Simulation summary

Formula	Space group	Method	Remark	Magnetization M [Bohr magnetons per atom]
Hf7AuO16	P1	r2SCAN meta-GGA	the magnetic order is undecided	0.0
Zr21Si6C6N22	P-3m1	DFT (PBEsol)	-	0.0
AcKTe2	Fd-3m	r²SCAN+rVV10	-	0.0
Os4Ta3Li	I41/amd	r2SCAN meta-GGA	-	0.0
CoMnRbAs2	I-4m2	r2SCAN meta-GGA	the magnetic order is undecided	0.2
MoWO6	Pmn21	r²SCAN+rVV10	-	0.0
NiZrSb	F-43m	r2SCAN meta-GGA	-	0.0
TiBiSbO6	P312	r²SCAN+rVV10	-	0.0
Cr2AlO5	Cmcm	r2SCAN meta-GGA	-	0.6
Pt2Rh3Ge	P3m1	r²SCAN+rVV10	-	0.0
Cu2BaAs2	I4/mmm	r2SCAN meta-GGA	-	0.0
InLa31O32Se8S16	Cmm2	r2SCAN meta-GGA	-	0.0